Formula & Space group & Method & Remark & Result \\
\hline
K2Cd3F8 & R-3m & DFT-r2SCAN & - & electronic part of the relative permittivity at the r²SCAN level 2.05 \\
NbN(100) [Fm-3m]/BaZrO3(100) [Pm-3m] interface & - & r2SCAN+rVV10 & this method failed a lab check: work of separation & interfacial work of separation 2.28 J m⁻² \\
zircon-type scandium orthovanadate & I4_1/amd & DD-RSH-CAM & - & calculated lowest direct band-to-band transition energy minus band gap in DD-RSH-CAM 0.00 eV \\
Ta3Al2C(100) [P4_132]/Cu(100) [Fm-3m] interface & - & r2SCAN+rVV10 & - & interfacial work of separation 3.55 J m⁻²; minimum atom–atom distance between film and substrate 2.00 Å; contact potential across the interface -0.562 eV \\